[r2SCAN+U] Ba2CoSbO6 [C2/m]: field gradient Vzz (Sb) = 5.01 ×10²¹ V/m², field gradient's asymmetry (Sb) = 0.21, quadrupole coupling size (Sb) = 65.7 MHz, highest NQR line (Sb) = 19.6 MHz